DFT results

We ran r2SCAN on Zr2Cu4Zn5 in Fmmm and found that its quadrupole coupling size (Cu) is 11.3 MHz and its highest NQR line (Cu) is 5.85 MHz.
We ran r²SCAN+rVV10 on Pb2MgO2Cl2 in C2/m and found that its quadrupole coupling size (Cl) is 2.93 MHz and its highest NQR line (Cl) is 1.62 MHz.
We ran r2SCAN on Y16Mg3Pd4Al in R3m and found that its quadrupole coupling size (Al) is 1.50 MHz and its highest NQR line (Al) is 0.449 MHz.
When Zr(HPO3)2 in P-3 is calculated with r²SCAN+rVV10, the quadrupole coupling size (O) is 5.35 MHz and the highest NQR line (O) is 1.61 MHz.
We ran r²SCAN+rVV10 on Ba2SbSe3 in Immm and found that its quadrupole coupling size (Sb) is 341 MHz and its highest NQR line (Sb) is 98.6 MHz.
When RbLiBrCl in Cmcm is calculated with r²SCAN+rVV10, the quadrupole coupling size (Li) is 0.0070 MHz, the highest NQR line (Li) is 0.0036 MHz, the field gradient Vzz (Br) is 5.66 ×10²¹ V/m², the field gradient's asymmetry (Br) is 0.51, the quadrupole coupling size (Br) is 42.2 MHz and the highest NQR line (Br) is 22.0 MHz.
When C12H12ClNO5 in P21 is calculated with r²SCAN+rVV10, the quadrupole coupling size (Cl) is 68.2 MHz and the highest NQR line (Cl) is 34.2 MHz.
We ran r2SCAN on Sr6GaN5 in P63/mcm and found that its quadrupole coupling size (Ga) is 86.5 MHz and its highest NQR line (Ga) is 43.3 MHz.